DFT results

hybrid DFT (HSE06) run on GaMnP₂O₈ [C2, no. 5], with the lattice vectors of AlGaP₂O₈ (remark: without LO-TO splitting) finished: highest zone-center phonon = 1186 cm-1
PET-OMAD-S (machine-learned potential) run on Y2Sc2CSb2 [I4/mmm] (remark: without LO-TO splitting) finished: highest zone-center phonon = 498 cm-1